Computed values

Ce<sub>2</sub>O<sub>2</sub>Se (space group P-3m1) by r2SCAN => calculated bandgap energy 0.52 eV
Ge2TeI2 (space group R-3m) by r2SCAN+D4 => bulk modulus B 22 GPa
TiWRe<sub>2</sub> (space group R-3m), (01-15) face by r2SCAN => surface energy σ 3.65 J/m2
LuRh<sub>2</sub>In (space group Fm-3m) by r2SCAN => ΔE<sub>f</sub> -0.88 eV atom⁻¹
Ti2Be2C3 (space group P-3m1), (01-17) surface by r2SCAN => surface energy σ 1.93 J/m2
TaVB<sub>2</sub> (space group Amm2) by r2SCAN => volume per atom 10.2 Å3/atom
WMo<sub>2</sub>O<sub>6</sub> (space group P-31m) by r2SCAN+U => calculated absorption onset offset E<sub>onset</sub> − E<sub>g</sub> 0.16 eV, double refraction for 589 nm light 0.023, refractive index at 589 nm 4.12
Fe<sub>2</sub>Co (space group P-3m1) by r2SCAN => volume per atom 11.4 Å3/atom